According to a mean-field microkinetic model on optB88-vdW//rev-vdW-DF2 (worse than guessing on published processes), thermal ALD of Mo₅Si₃ from MoH2Cp2 first and SiH₃Cl second, on an Si-terminated Mo₅Si₃(110) surface (doses: 10 Pa for 2 s then 100 Pa for 10 s, with 5 s purges) (remark: this model missed its lab check; the model has no sink for the precursor's carbon, so any that stays limits growth; no growth of Mo5Si3, with solid SiC favoured; that may be false, as this functional puts deposition too far uphill) has a net growth per cycle (GPC) of Mo at 300 °C of 0.00 atoms/nm², a net growth per cycle (GPC) of Si at 300 °C of 0.00 atoms/nm², a net growth per cycle (GPC) of Mo at 400 °C of 0.00 atoms/nm² and a net growth per cycle (GPC) of Si at 400 °C of 0.00 atoms/nm².
According to a mean-field microkinetic model on r2SCAN+rVV10//rev-vdW-DF2 (worse than guessing on published processes), thermal MoSi₂ ALD (MoO₂Br₂ → Si₂H₆) on the Si-terminated (101̄1) face of hexagonal-phase MoSi₂ (doses: 10 Pa for 2 s then 100 Pa for 10 s, with 5 s purges) (remark: this model missed its lab check; some by-products' volatility is assumed; saturation is unsure, as dense layers rebuild the surface; no growth of MoSi2, with solid SiO2 favoured; that may be false, as this functional puts deposition too far uphill) has a net growth per cycle (GPC) of Mo at 100 °C of 0.00 atoms/nm², a net growth per cycle (GPC) of Si at 100 °C of 0.00 atoms/nm², a net growth per cycle (GPC) of Mo at 200 °C of 0.00 atoms/nm², a net growth per cycle (GPC) of Si at 200 °C of 0.00 atoms/nm², a net growth per cycle (GPC) of Mo at 300 °C of 0.00 atoms/nm² and a net growth per cycle (GPC) of Si at 300 °C of 0.0074 atoms/nm².
According to a mean-field microkinetic model on r2SCAN+rVV10//rev-vdW-DF2 (worse than guessing on published processes), the thermal Mo ALD recipe on Mo(321) with the acetylacetonate MoO₂(C5H7O2)2 dosed first and NH₃ second (doses: 10 Pa for 2 s then 100 Pa for 10 s, with 5 s purges, acac: acetylacetonate) (remark: this model missed its lab check; every site acts as a step edge in the model; the precursor already loosens a ligand as it lands; the model has no sink for the precursor's carbon, so any that stays limits growth; saturation is unsure, as dense layers rebuild the surface; no growth of Mo, with solid C favoured; that may be false, as this functional puts deposition too far uphill) has a net growth per cycle (GPC) of Mo at 100 °C of 0.00 atoms/nm², a net growth per cycle (GPC) of Mo at 200 °C of 0.00 atoms/nm², a net growth per cycle (GPC) of Mo at 300 °C of 0.00 atoms/nm² and a net growth per cycle (GPC) of Mo at 400 °C of 0.00 atoms/nm².
At the level of a mean-field microkinetic model on rev-vdW-DF2 (worse than guessing on published processes), thermal ALD of Mo2N on Mo/N-terminated β-Mo2N(001) from Mo((CH3)3CN)2(N(CH3)2)2, then N2H4 (doses: 10 Pa for 2 s then 100 Pa for 10 s, with 5 s purges) (remark: this model missed its lab check; the model lacks some of a nitride's states, so a lack of growth may be false; the model has no sink for the precursor's carbon, so any that stays limits growth; saturation is unsure, as dense layers rebuild the surface; no growth of Mo2N; that may be false, as this functional puts deposition too far uphill) shows a net growth per cycle (GPC) of Mo at 400 °C of 0.14 atoms/nm² and a net growth per cycle (GPC) of N at 400 °C of 0.14 atoms/nm².